Computed values

At the LDA level, In2PSb [R3m] shows a lowest optical phonon at the zone centre (negative if imaginary) of 29.08 cm⁻¹.

According to r2SCAN, F6OsRb [R-3] has a lowest optical phonon at the zone centre (negative if imaginary) of 75.41 cm⁻¹.

At the HSE06 level, PtRhTi [Imm2] shows a lowest optical phonon at the zone centre (negative if imaginary) of 83.74 cm⁻¹.

According to r2SCAN, CaAlGa3O7 [P1] (-1% uniaxial strain along [010]) has a lowest optical phonon at the zone centre (negative if imaginary) of 88.22 cm⁻¹.

At the PET-MAD-S 1.6 (machine-learned potential) level, ordered Ga0.75Al0.25As0.5Sb0.5 [P3m1] shows a lowest optical phonon at the zone centre (negative if imaginary) of 44.23 cm⁻¹.

At the LDA level, ordered AuGe0.5Si0.5S2 [Fmm2] shows a lowest optical phonon at the zone centre (negative if imaginary) of -32.17 cm⁻¹.

At the PBEsol level, AuBrClINa4 [P2/m] (uniaxial [001] strain of +0.8%) shows a lowest optical phonon at the zone centre (negative if imaginary) of 30.36 cm⁻¹, a mean electronic relative permittivity of 3.784 and a long-wavelength refractive index (mean over directions) of 1.945.

At the PET-OMat-S (machine-learned potential) level, Ag2SbAlTe4 [I-4] shows a lowest optical phonon at the zone centre (negative if imaginary) of 28.38 cm⁻¹.

At the r2SCAN level, Ba2FeLaO6 [Fm-3m] (remark: not the ground state) shows a lowest optical phonon at the zone centre (negative if imaginary) of 51.48 cm⁻¹.

At the r2SCAN level, AlB5N6 [P3m1] shows a lowest optical phonon at the zone centre (negative if imaginary) of 163.6 cm⁻¹, a mean lattice thermal conductivity at 300 K of 210.2 W/(m K), a lattice thermal conductivity across the c axis at 300 K of 270.3 W/(m K) and a mean lattice thermal conductivity at 300 K with a single isotope of each element of 263.2 W/(m K).

According to HSE06, rhombohedral perovskite CuLaO3 has a lowest optical phonon at the zone centre (negative if imaginary) of -465.1 cm⁻¹.

At the r2SCAN level, RbSnAlF6 [P1] (remark: doubtful) shows a lowest optical phonon at the zone centre (negative if imaginary) of 24.43 cm⁻¹, a mean electronic relative permittivity of 2.372 and a long-wavelength refractive index (mean over directions) of 1.540.